First-principles data

Task: estimate the r2SCAN meta-GGA result for Mn3CoRu4 (No. 164).
Answer: magnetic moment 0.00 Bohr magnetons per atom

Q: What does r2SCAN meta-GGA give for BaCo2SnN2 (No. 59)?
A: The magnetic moment is 0.00 Bohr magnetons per atom.

Task: estimate the HSE06 hybrid DFT result for Co2TaO5 (No. 2).
Answer: magnetic moment 0.00 Bohr magnetons per atom

Task: estimate the r2SCAN meta-GGA result for GaRuNbO6 (No. 2).
Answer: magnetic moment 0.01 Bohr magnetons per atom

Q: What does r2SCAN meta-GGA give for Sr2LaScO5 (No. 6)?
A: The magnetic moment is 0.00 Bohr magnetons per atom.

Q: What does r²SCAN+rVV10 give for Ga2GeSb (No. 8)?
A: The magnetic moment is 0.00 Bohr magnetons per atom.

Task: estimate the r2SCAN meta-GGA result for Nb2MnC2 (No. 164).
Answer: magnetic moment 0.57 Bohr magnetons per atom

Q: What does r²SCAN+rVV10 give for Mg2Ga2PN5 (Cmc21)?
A: The magnetic moment is 0.00 Bohr magnetons per atom.

Q: What does r2SCAN meta-GGA give for SiO2 (I-42d)?
A: The magnetic moment is 0.00 Bohr magnetons per atom.

Q: What does r²SCAN+U give for Mn2IrO6 (No. 162)?
A: The magnetic moment is 0.56 Bohr magnetons per atom.

Task: estimate the r²SCAN+rVV10 result for MgTaSbO6 (No. 113).
Answer: magnetic moment 0.00 Bohr magnetons per atom

Task: estimate the BEEF-vdW result for Hf2Ta4W7 (R-3m).
Answer: magnetic moment 0.00 Bohr magnetons per atom

Task: estimate the r2SCAN meta-GGA result for Sc2InN2 (I4/mmm).
Answer: magnetic moment 0.00 Bohr magnetons per atom

Q: What does r²SCAN+rVV10 give for chalcopyrite lithium gallium ditelluride?
A: The magnetic moment is 0.00 Bohr magnetons per atom.

Q: What does r2SCAN meta-GGA give for MnPd2Au2 (No. 12)?
A: The magnetic moment is 0.00 Bohr magnetons per atom.

Task: estimate the r²SCAN+U result for Gd2CrTiO6 (P21/c) (remark: the magnetic order is undecided).
Answer: magnetic moment 1.00 Bohr magnetons per atom

Task: estimate the r2SCAN meta-GGA result for Ca2ScOsO6 (P21/c).
Answer: magnetic moment 0.00 Bohr magnetons per atom

Task: estimate the r2SCAN meta-GGA result for SrInRhO4 (P-1).
Answer: magnetic moment 0.00 Bohr magnetons per atom

Q: What does r²SCAN+U give for Cu2ThO4 (I41/a)?
A: The magnetic moment is 0.00 Bohr magnetons per atom.

Task: estimate the r2SCAN meta-GGA result for La2MnIrN4 (C2/m).
Answer: magnetic moment 0.00 Bohr magnetons per atom

Q: What does r2SCAN meta-GGA give for Y4Sc5Zr2Rh9B16 (R-3m)?
A: The magnetic moment is 0.00 Bohr magnetons per atom.

Task: estimate the r2SCAN meta-GGA result for Sr3WTe5 (No. 140).
Answer: magnetic moment 0.00 Bohr magnetons per atom

Q: What does r²SCAN+U give for ZnNiTiO(PO4)2 (No. 62) (remark: the magnetic order is undecided)?
A: The magnetic moment is 0.14 Bohr magnetons per atom.

Q: What does r²SCANh give for CrOsO4 (No. 14)?
A: The magnetic moment is 0.00 Bohr magnetons per atom.